Computed values

## intermetallic MgHg2, (001) thin film, about 14 Å thick (on the ordered crystal's own axes), with Ag for the outermost Hg
r²SCAN results
average DOS within approximately ±0.2 eV of the Fermi level: 0.374 states/eV per atom

## orthorhombic cobalt tungsten phosphide CoWP (Pnma), (010) slab, 3.7 Å film
rev-vdW-DF2 results
average DOS within approximately ±0.2 eV of the Fermi level: 0.996 states/eV per atom